Calculated properties

Within r2SCAN + T-matrix and Boltzmann transport, a Mn-for-Si substitution (Mn$_{\mathrm{Si}}$) in 4H-silicon carbide (4H, Si(k) site, charge state -1, 4 unpaired electrons, free-carrier scattering neglected, defect concentration 1 × 10²⁰ cm⁻³) (remark: this method missed its lab check on dopants that give free carriers; the defect's scattering is probably a little low; leaves out scattering by the defect's spin or reorientation; rough, as its electronic state depends on the k-points; sensitive to a small gap between the defect's levels) is found to have a κ$_{lat}$ perpendicular to c at 300 K of 179 W m-1 K-1 and a κ$_L$ ∥ c at 300 K of 151 W m-1 K-1.

Within PBEsol (partly with r2SCAN force constants) + T-matrix and Boltzmann transport, V on In's site in wurtzite InN (P63mc) (charge +2, no free-carrier scattering, 1e20 defects/cm³, averaged over directions) (remark: the same calculation in r2SCAN missed its lab check on dopants that give free carriers; the defect's scattering is probably a little low; the change in the bonds probably reaches beyond the atoms calculated; from a small supercell, whose images affect the defect strongly; the host's gap nearly or wholly closes in this functional) is found to have a LTC at 300 K with a 20 nm boundary MFP of 8.83 W m-1 K-1, a LTC at 300 K with a 100 nm boundary MFP of 18.3 W m-1 K-1 and a LTC at 300 K with a 1000 nm boundary MFP of 34.5 W m-1 K-1.

Within r2SCAN + T-matrix and Boltzmann transport, Pt on Ga's site in ZnInGaO4 (R3m) (ordered model, neutral, 1 unpaired electron, 1e20 defects/cm³) (remark: this method missed its lab check; leaves out scattering by the defect's spin or reorientation; the real, disordered material conducts heat much less well) is found to have a κ$_{lat}$ perpendicular to c at 300 K of 17.2 W m-1 K-1 and a κ$_L$ ∥ c at 300 K of 12.7 W m-1 K-1.

Within r2SCAN + T-matrix and Boltzmann transport, a P-for-Si substitution (P$_{\mathrm{Si}}$) in beta-silicon nitride (orientationally averaged, -3 charge state, P displaced on relaxation into an interstitial–vacancy-like pair, without phonon–carrier scattering) (remark: this method missed its lab check on dopants that give free carriers; the defect's scattering is probably a little low; may not be converged in the phonon mesh; this method makes the pure crystal's conductivity far too high) is found to have a k$_L$ (300 K, defect conc. 1e17 cm⁻³) of 204 W m-1 K-1, a κ$_L$ at 300 K with 1 × 10¹⁸ defects/cm³ of 199 W m-1 K-1, a κ$_{ph}$ (T = 300 K, n$_{def}$ = 1 × 10¹⁹ cm⁻³) of 162 W m-1 K-1, a lattice thermal conductivity at 300 K for a defect concentration of 1 × 10²⁰ cm⁻³ of 84.2 W m-1 K-1 and a κ$_L$ at 300 K with 1 × 10²¹ defects/cm³ of 34.2 W m-1 K-1.

Within HSE06 (partly with r2SCAN force constants) + T-matrix and Boltzmann transport, In on Zn's site in ZnTe (F-43m) (charge +1, no free-carrier scattering) (remark: the same calculation in r2SCAN missed its lab check on dopants that give free carriers; the defect's scattering is probably a little low; the change in the bonds probably reaches beyond the atoms calculated) is found to have a k$_L$ (300 K, defect conc. 1e17 cm⁻³) of 17.9 W m-1 K-1, a κ$_L$ at 300 K with 1 × 10¹⁸ defects/cm³ of 17.9 W m-1 K-1, a κ$_{ph}$ (T = 300 K, n$_{def}$ = 1 × 10¹⁹ cm⁻³) of 17.7 W m-1 K-1, a lattice thermal conductivity at 300 K for a defect concentration of 1 × 10²⁰ cm⁻³ of 15.9 W m-1 K-1 and a κ$_L$ at 300 K with 1 × 10²¹ defects/cm³ of 9.22 W m-1 K-1.

Within r2SCAN + T-matrix and Boltzmann transport, a Fe-for-Ga substitution (Fe$_{\mathrm{Ga}}$) in alpha-gallium oxide (R$\bar{3}$c, No. 167) (defect conc. 1E20/cm3, q = +2, 3 unpaired e⁻, directional avg., excl. free-carrier scattering) (remark: this method missed its lab check on dopants that give free carriers; the defect's scattering is probably a little low; leaves out scattering by the defect's spin or reorientation) is found to have a κ$_{lat}$ at 300 K with the defect modeled as a pure force-constant perturbation of 14.8 W m-1 K-1.

Se on O's site in bixbyite In2O3 (Ia-3) (charge +4, Se relaxed off the site, like an interstitial beside a vacancy, no free-carrier scattering) was studied in r2SCAN + T-matrix and Boltzmann transport (remark: this method missed its lab check on dopants that give free carriers; the defect's scattering is probably a little low), where its k$_L$ (300 K, defect conc. 1e17 cm⁻³) equals 13.4 W m-1 K-1, its κ$_L$ at 300 K with 1 × 10¹⁸ defects/cm³ equals 13.2 W m-1 K-1, its κ$_{ph}$ (T = 300 K, n$_{def}$ = 1 × 10¹⁹ cm⁻³) equals 11.8 W m-1 K-1 and its lattice thermal conductivity at 300 K for a defect concentration of 1 × 10²⁰ cm⁻³ equals 7.47 W m-1 K-1.

Within r2SCAN + T-matrix and Boltzmann transport, interstitial C in MgO (Fm-3m) (charge +4, no free-carrier scattering) (remark: this method missed its lab check on dopants that give free carriers; the defect's scattering is probably a little low) is found to have a k$_L$ (300 K, defect conc. 1e17 cm⁻³) of 53.7 W m-1 K-1, a κ$_L$ at 300 K with 1 × 10¹⁸ defects/cm³ of 53.3 W m-1 K-1, a κ$_{ph}$ (T = 300 K, n$_{def}$ = 1 × 10¹⁹ cm⁻³) of 49.7 W m-1 K-1, a lattice thermal conductivity at 300 K for a defect concentration of 1 × 10²⁰ cm⁻³ of 32.9 W m-1 K-1 and a κ$_L$ at 300 K with 1 × 10²¹ defects/cm³ of 13.4 W m-1 K-1.